Computed values

With r²SCAN+rVV10//rev-vdW-DF2, we obtain for CH3CH(CH2)CH3 on Al/Rh-terminated RhAl(110) (remark: the same calculation in rev-vdW-DF2 missed its lab check) a formation energy (against CH4(g) and H2(g)) of 2.52 eV. With RPBE//rev-vdW-DF2, we obtain for the CCCHCHCCHO/Mo(111) adsorption system (remark: the same calculation in rev-vdW-DF2 missed its lab check) a formation energy (against CH4(g), H2O(g) and H2(g)) of 6.92 eV. Calculations on CHC(ads) on hex. MoSi2(10-11) (Si-term.) with rev-vdW-DF2 (remark: this method missed its lab check) yield a formation energy (against CH4(g) and H2(g)) of 2.29 eV. Calculations on an interstitially incorporated O2 molecule in amorphous InGaZnO4 prepared by melt quenching at 270 K/ps (void-adjacent site where it sits as triplet O2 in charge state 0, neither O bonded to a metal, E_F at the CBM, relative to O2 gas) with HSE06 (remark: a learned potential made the glass; not checked against measurements, and a related check on crystals missed; without dispersion; one site in one model; includes a lasting rearrangement of the glass) yield a formation energy (charge -1) of -0.20 eV and a formation energy (charge -2) of -1.09 eV. With r²SCAN+rVV10//rev-vdW-DF2, we obtain for atomic hydrogen on the (111) surface of rhodium precovered with 2.5 ethylcyclopentadienyl groups per square nanometer (cell cross-section 1.57 nm^2) (remark: the same calculation in rev-vdW-DF2 missed its lab check on clean surfaces; the slab's lower magnetic state isn't used) a formation energy (against H2(g)) of -0.53 eV. With rev-vdW-DF2, we obtain for Rh(CH3NC(CH2)NCH3) adsorbed on Si-terminated MnP-type RhSi(011) (axes b < a < c) (remark: this method missed its lab check) a formation energy (against Rh(s), CH4(g), NH3(g) and H2(g)) of 3.54 eV. With RPBE//rev-vdW-DF2, we obtain for CH3CH2CH2CH adsorbed on Si-terminated C54-TiSi2(111) (remark: the same calculation in rev-vdW-DF2 missed its lab check) a formation energy (against CH4(g) and H2(g)) of 3.93 eV. Calculations on oxygen vacancy (V_O) close to the interface between amorphous HfO2 and amorphous In3GaZn2O8 (0.4 Å into the amorphous HfO2 from interface 1, at a site bonded to 2 Hf + 1 In + 1 Zn, Fermi level at the VBM of amorphous In3GaZn2O8, against O2 molecules) with r2SCAN (remark: one site in one model; not checked against measurements) yield a formation energy (charge +1) of 3.24 eV and a formation energy (charge 0) of 4.13 eV. With HSE06, we obtain for Al2O3/GaN(0001) interface with a nearby oxygen vacancy (Al2O3/GaN interface #2 (N-polar, (000-1)), 1.1 Å on the amorphous Al2O3 side, bonded to 3 Al, E_F at the valence-band top of GaN, O2 molecules as reference) (remark: one site in one model; the defect moves or rebonds away from this site; not checked against measurements) a formation energy (charge 0) of 5.86 eV and a formation energy (charge -1) of 9.64 eV. Calculations on a neutral Mo-site vacancy in MoC (P-6m2) with optB86b-vdW on r²SCAN geometries (remark: not checked against measurements) yield a formation energy (against bulk Mo) of 6.09 eV. Calculations on an interstitial O2 molecule in amorphous Ga-Zn oxide (Ga:Zn = 2:1) (at a site beside a void where it rests at charge 0 as a triplet O2 molecule, with O bonded to Zn at 2.34 Å, Zn at 2.48 Å, and O bonded to Zn at 2.37 Å, Fermi level at the conduction band minimum, against O2 gas) with HSE06 (relaxed in HSE06) (remark: a learned potential made the glass; not checked against measurements, and a related check on crystals missed; without dispersion; one site in one model; includes a lasting rearrangement of the glass) yield a formation energy (charge 0) of 1.09 eV, a formation energy (charge -1) of -0.49 eV and a formation energy (charge -2) of -1.28 eV. Calculations on atomic C coadsorbed with 3.9 preadsorbed O atoms per nm² on Ir(111) (cell cross-section 1.03 nm^2) with optB88-vdW//rev-vdW-DF2 (remark: the same calculation in rev-vdW-DF2 missed its lab check on clean surfaces) yield a formation energy (against CH4(g) and H2(g)) of 1.79 eV and a change in adsorption energy from the clean surface (positive if weaker) of 0.34 eV.